We ran r2SCAN on monoclinic Hf1 Pt1 S8 Sn2 (C2/m) (+3% (100) biaxial strain, out-of-plane dimension fixed) and found that its strain-induced change in total energy is 12.06 meV/atom and its mean biaxial stress (tension positive) is 2.656 GPa.